compound, space group, case, functional, remark, result
ferroelectric orthorhombic hafnia, -, H-Sc pair (Hᵢ–Sc(Hf)), HSE06, -, E_bind (positive means attraction) for Sc(Hf)× + Hᵢ• ⇌ (Sc(Hf)-Hᵢ)• 0.27 eV; E_bind (positive means attraction) for Sc(Hf)′ + Hᵢ• ⇌ (Sc(Hf)-Hᵢ)× 0.44 eV; E_bind (positive means attraction) for Sc(Hf)′ + Hᵢ′ ⇌ (Sc(Hf)-Hᵢ)′′ -0.02 eV
wurtzite gallium nitride, #186, H-Sn pair (Hᵢ–Sn(Ga)), r2SCAN, -, E_bind (positive means attraction) for Sn(Ga)• + Hᵢ• ⇌ (Sn(Ga)-Hᵢ)•• -0.48 eV; E_bind (positive means attraction) for Sn(Ga)• + Hᵢ′ ⇌ (Sn(Ga)-Hᵢ)× 0.97 eV
silicon-I, -, Sn-Sb pair (Sn(Si)–Sb(Si)), HSE06, -, E_bind (positive means attraction) for Sb(Si)• + Sn(Si)× ⇌ (Sb(Si)-Sn(Si))• 0.01 eV
monoclinic gallium(III) oxide, -, Li-Fe pair (Liᵢ–Fe(Ga)), HSE06, -, E_bind (positive means attraction) for Fe(Ga)• + Liᵢ• ⇌ (Fe(Ga)-Liᵢ)•• -0.29 eV; E_bind (positive means attraction) for Fe(Ga)× + Liᵢ• ⇌ (Fe(Ga)-Liᵢ)• 0.03 eV; E_bind (positive means attraction) for Fe(Ga)′ + Liᵢ• ⇌ (Fe(Ga)-Liᵢ)× 0.71 eV
A-lanthana, -, Si-N pair (Si(La)–N(O)), HSE06, N_O–Si_La(+6) may not be converged; the host may rearrange around N_O(+5); N_O(+5) may not be converged, E_bind (positive means attraction) for N(O)••••• + Si(La)• ⇌ (N(O)-Si(La))•••••• 0.92 eV
monoclinic zirconium dioxide, -, Ti-La pair (Ti(Zr)–La(Zr)), HSE06, -, E_bind (positive means attraction) for EF at midgap 0.39 eV; E_bind (positive means attraction) for EF at the CBM -0.09 eV; E_bind (positive means attraction) for neutral pair from neutral constituents 0.64 eV
anatase (titanium dioxide), -, H-Y pair (Hᵢ–Y(Ti)), HSE06, the host may rearrange around Y_Ti(+1), E_bind (positive means attraction) for Fermi level at the host's own trapped hole's level -0.03 eV
alpha-quartz SiO2, P3221, C on O's site next to a vacancy of O, r2SCAN, C_O–v_O(+1) has rearranged away from the named sites, E_bind (positive means attraction) for C(O)• + Vac(O)× ⇌ (C(O)-Vac(O))• 3.18 eV
cubic Sc2O3, Ia-3, F on O's site next to N on O's site, HSE06, -, E_bind (positive means attraction) for F(O)• + N(O)•• ⇌ (F(O)-N(O))••• -0.33 eV; E_bind (positive means attraction) for F(O)• + N(O)• ⇌ (F(O)-N(O))•• -0.09 eV; E_bind (positive means attraction) for F(O)• + N(O)× ⇌ (F(O)-N(O))• 0.10 eV; E_bind (positive means attraction) for F(O)• + N(O)′ ⇌ (F(O)-N(O))× 0.34 eV; E_bind (positive means attraction) for F(O)× + N(O)′ ⇌ (F(O)-N(O))′ 0.05 eV; E_bind (positive means attraction) for F(O)′ + N(O)′ ⇌ (F(O)-N(O))′′ -0.21 eV
zincblende gallium arsenide, #216, Si-Mg pair (Si(As)–Mg(Ga)), HSE06, -, E_bind (positive means attraction) for EF at the VBM 0.06 eV; E_bind (positive means attraction) for EF at midgap -0.73 eV; E_bind (positive means attraction) for EF at the CBM -0.86 eV; E_bind (positive means attraction) for neutral pair from neutral constituents 0.06 eV
2H-molybdenum disulphide, -, Se-Cl pair (Se(S)–Cl(S)), HSE06, Cl_S–Se_S(0) has its parts in two layers, E_bind (positive means attraction) for EF at the CBM -0.01 eV; E_bind (positive means attraction) for neutral pair from neutral constituents -0.01 eV
magnesium oxide, #225, Ga-B pair (Ga(Mg)–B(Mg)), HSE06, B_Mg–Ga_Mg(-3) has rearranged away from the named sites; the host may rearrange around B_Mg–Ga_Mg(-3); some electrons of B_Mg–Ga_Mg(-3) may be the host's own; some electrons of B_Mg(-2) may be the host's own, E_bind (positive means attraction) for EF at the CBM 1.59 eV
cubic Y2O3, Ia-3, Ge on Y's site next to interstitial O, HSE06, the host may rearrange around Ge_Y–O_i(+3), E_bind (positive means attraction) for Fermi level at the host's own trapped hole's level 0.53 eV
IGZO, #10, "W-Sn pair (W(In)–Sn(In)), long-range-ordered alloy", PBE0, Sn_In–W_In(+4) may not be converged; W_In(+3) may not be converged, E_bind (positive means attraction) for Sn(In)• + W(In)••• ⇌ (Sn(In)-W(In))•••• -0.88 eV
zinc-blende CdTe, F-43m, Cl on Te's site next to Na on Cd's site, HSE06, -, E_bind (positive means attraction) for Cl(Te)• + Na(Cd)′ ⇌ (Cl(Te)-Na(Cd))× 0.89 eV
hafnium silicate, #141, F-B pair (F(O)–B(Si)), r2SCAN, the host may rearrange around F_O(-1), E_bind (positive means attraction) for B(Si)′ + F(O)′ ⇌ (B(Si)-F(O))′′ -0.29 eV